a free-standing (101) film of 5 cation layers cut from tetragonal (P42/nmc) HfO2 (indexed on a 3.6 × 3.6 × 5.2 Å cell, with 4 H2O taken up on each face per 45 Å² cell) was studied in r2SCAN+rVV10 (remark: not checked against measurements; it may have no barrier to the lower form; some molecules are loosely bound and turn easily; sensitive to the arrangement of H; only metastable), where its interlayer separation Δz between cation planes 1 and 2 (plane 1 on the higher-vacuum-level side) equals 2.953 Å, its interlayer separation Δz between cation planes 2 and 3 (plane 1 on the higher-vacuum-level side) equals 2.941 Å, its interlayer separation Δz between cation planes 3 and 4 (plane 1 on the higher-vacuum-level side) equals 2.940 Å and its interlayer separation Δz between cation planes 4 and 5 (plane 1 on the higher-vacuum-level side) equals 2.938 Å.
a T-phase (P42/nmc) ZrO₂ (100) film with 8 layers of metal ions and vacuum on both sides (indices for (a, b, c) = (3.6, 3.6, 5.2) Å, 5 H₂O(ads) per 37 Å² on each side) was studied in r2SCAN+rVV10 (remark: not checked against measurements), where its separation of cation layers 1 and 2 (layer 1 outermost, mean of the two faces) equals 1.696 Å, its separation of cation layers 2 and 3 (layer 1 outermost, mean of the two faces) equals 1.847 Å, its separation of cation layers 3 and 4 (layer 1 outermost, mean of the two faces) equals 1.760 Å and its separation of cation layers 4 and 5 (layer 1 outermost, mean of the two faces) equals 1.833 Å.
a free-standing (101) film of 8 cation layers cut from polar orthorhombic (Pca21) Hf0.5Zr0.5O2 (polar axis c, Hf and Zr in alternate planes, 1×2 cell, with 3 × (OH⁻ added on the positive face and H⁺ added on the negative face) per 74 Å² cell) was studied in r2SCAN+rVV10 (remark: not checked against measurements), where its cation sublattice layer spacing L1–L2 (L1 at the positive face of the polarization P) equals 1.618 Å, its cation sublattice layer spacing L2–L3 (L1 at the positive face of the polarization P) equals 1.848 Å, its cation sublattice layer spacing L3–L4 (L1 at the positive face of the polarization P) equals 1.781 Å, its cation sublattice layer spacing L4–L5 (L1 at the positive face of the polarization P) equals 1.834 Å, its cation sublattice layer spacing L5–L6 (L1 at the positive face of the polarization P) equals 1.774 Å and its cation sublattice layer spacing L6–L7 (L1 at the positive face of the polarization P) equals 1.880 Å.